{"compound": "ordered ScGa0.5Al0.5O3", "space_group": "Cm", "system": "+2.4% equibiaxial strain in (100)", "method": "PET-OMat-S (machine-learned potential)", "volume [Å³ per atom]": 11.7}
{"compound": "Ti2TaVSi8", "space_group": "C222", "method": "PBE", "volume [Å³ per atom]": 14.0}